Computed values

We ran PBEsol on Zn3S2Se (P3m1) (+4.5% equibiaxial strain in (0001), other strain components zero) and found that its m_e* is 0.12 mₑ. When SnPbHf2O6 (Amm2) is calculated with r2SCAN, the m_e* is 0.35 mₑ. We ran r2SCAN on MgTiO3 (P4mm) (remark: doubtful) and found that its m_e* is 1.02 mₑ. We ran PBEsol on In2GaScN4 (I-4) (+2.4% biaxial strain parallel to (100)) and found that its m_e* is 0.26 mₑ. When GeSi2N4 (Pm) (-2% uniaxial strain along [001]) is calculated with GFN1-xTB (tight binding) (remark: doubtful), the m_e* is 1.30 mₑ. When smithsonite (zinc carbonate) (R-3c) (+1.5% biaxial strain parallel to (10-10)) is calculated with mBJ, the m_e* is 0.87 mₑ. When alpha-zinc thioaluminate is calculated with GLLB-SC, the m_e* is 0.28 mₑ. When ordered RbCl0.6Br0.4 (Immm) (+0.5% biaxial strain parallel to (001)) is calculated with PBEsol, the m_e* is 0.40 mₑ. When InPO4 (P3121) is calculated with r2SCAN, the m_e* is 0.49 mₑ. We ran mBJ on LuTlTe2 (I4/mcm) and found that its m_e* is 0.31 mₑ. When ordered In0.5Ga0.5N (P3m1) is calculated with LDA, the m_e* is 0.07 mₑ. When NaGaH4 (P42/nmc) is calculated with PBEsol, the m_e* is 0.42 mₑ.